DFT results

Compound & Symmetry & System & Theory & Remark & Result \\
\hline
trigonal Zr$_2$NbCN$_2$ & P-3m1 & (10-10) face, 11.1 Å film & r²SCAN+SOC & doubtful: it includes the strain energy of another functional's geometry & surface formation energy 2.5 J/m² \\
Pt$_3$Ga & - & (101)-oriented film, about 9 Å thick, with Ni for the outermost Pt & r2SCAN & - & magnetization M 0.3 μ_B/atom \\
HfMo2N3 & P6322 & (10-10) surface, 4.3 Å film & r2SCAN & - & surface formation energy 2.6 J/m² \\
monoclinic V$_4$Mo$_5$ & C2/m & (110) face, 11.2 Å film & HSE06 & - & vacuum work function 4.0 eV \\
monoclinic Zr$_2$Pt$_2$Ga & C2/c & (100) face, 13.3 Å film & HSEsol & - & density of electronic states g(E) within roughly 0.2 eV on either side of the Fermi level 0.532 states/eV per atom \\
orthorhombic BaSn$_2$F$_5$I & Pmma & O$_\text{F}$ (site 3 of 3), 1 in 20 & SevenNet-l3i5 (machine-learned potential) & - & substitution energy E$_{sub}$ 2.2 eV \\
orthorhombic NbMoPd$_4$ & Pmmm & (110) face, 4.5 Å film & PBEsol & - & density of electronic states g(E) within roughly 0.2 eV on either side of the Fermi level 0.868 states/eV per atom \\
monoclinic TaNb$_7$As$_3$P$_5$ & C2 & Mo$_\text{Nb}$ (site 2 of 4), 1 in 14 & optB88-vdW & - & calculated energy gap between occupied and unoccupied states 0.000 eV \\
hexagonal TiCu$_3$Al$_2$ & P6$_3$/mmc & (10-10) face, 10.6 Å film & PBEsol & - & density of electronic states g(E) within roughly 0.2 eV on either side of the Fermi level 0.618 states/eV per atom \\
La2InGa & P4/mmm & (110) surface, 8.0 Å film & HSE06 & doubtful: it includes the strain energy of another functional's geometry & surface formation energy 0.9 J/m² \\
trigonal Ti$_2$S$_3$ & P-31c & V$_\text{Ti}^{×}$ (site 1 of 3), 40-atom cell, Ti-rich & LDA & doubtful: it includes the strain energy of another functional's geometry & E$_{form}$ 3.9 eV \\
tetragonal TaNb$_4$Cu$_4$Si$_4$ & I4/m & Zn$_\text{Cu}$, 1 in 8 & HSE06 & - & substitution energy E$_{sub}$ 0.2 eV \\